1. Sr7ZnMn16F48 (P31m): DFT-HSE06 enthalpy of formation -3.2 eV per atom
2. K7LaIrTa7O24 (P1): DFT-r2SCAN average volume per atom 13 Å3/atom
3. Be2SiS2Br4 (Ibam): DFT-HSE06 theoretical band gap E_g 4.6 eV
4. GeAs2Te4 (P42/m): r2SCAN+rVV10 enthalpy of formation 0.0 eV per atom
5. BaCe4O6 (Cmcm): DFT-r2SCAN net spin moment 0.0 μ_B/atom
6. Li2Sr3GeSe2 (P-3m1): DFT-r2SCAN density 3.98 g/cc, decomposition energy (negative if stable) 32 meV/atom, crystal binding energy relative to isolated atoms 3.59 eV per atom
7. RbScF4 (Cmcm): DFT-r2SCAN high-frequency dielectric constant ε_∞ (r2SCAN) 2.08
8. LuNi3Cu2 (R3m): DFT-r2SCAN net spin moment 0.0 μ_B/atom
9. IrTa7Nb7ReO40 (P1): r2SCANh theoretical E_g (with SOC) 0.95 eV, density 5.00 g/cc, decomposition energy (negative if stable) 113 meV/atom
10. Hg3Pb (Cmcm): DFT-r2SCAN B_0 24 GPa
11. Cu3AuZn2 (C2/m), (100) surface, slab: large: BEEF-vdW, on RPBE's structures H adsorption energy (BEEF-vdW) 0.32 eV, BEEF-vdW-computed energy of adsorption for CO -0.34 eV, ΔE_H* − ΔE_CO* (BEEF-vdW) 0.66 eV
12. HgAl16Sn7O32 (Pm): r2SCANh net spin moment 0.0 μ_B/atom
13. Bi2OF4 (Cmcm): DFT-HSE06 theoretical band gap E_g 4.0 eV
14. LuTiO3 (Cc): DFT-r2SCAN average volume per atom 12 Å3/atom
15. VPt4Ag3 (R-3m): DFT-r2SCAN shear modulus 61 GPa, Young's modulus 164 GPa
16. RbGaPo2 (C2/c): DFT-HSE06 theoretical min. direct gap 1.84 eV, theoretical E_g (with SOC) 1.04 eV
17. Nb5MoSb2 (P-4m2): DFT-r2SCAN net spin moment 0.0 μ_B/atom
18. Mg8Hg3Al2Se12S2 (P-4m2), (001) surface: r2SCAN+rVV10 ionization potential (semilocal DFT) 7.01 eV, semilocal EA 5.97 eV
19. Na3Al2V3O12 (Ia-3d): DFT-r2SCAN average volume per atom 11 Å3/atom
20. TlMg12Zn3Se16 (I-43m): DFT-r2SCAN enthalpy of formation -1.3 eV per atom
21. Mo2GaB2 (001) surface (I-4m2): DFT-r2SCAN surface formation energy 1.4 J/m²
22. CNS2F5 (P-1): r2SCAN+rVV10 separation between the STH level and the top of the valence band 1.00 eV, E_ST (hole) 0.43 eV, hole polaron migration barrier 0.19 eV
23. CsTa14W2Si16N40 (Amm2): DFT-r2SCAN average volume per atom 13 Å3/atom
24. CaFe2WSb(PO4)6 (P1): r2SCAN+U enthalpy of formation -2.4 eV per atom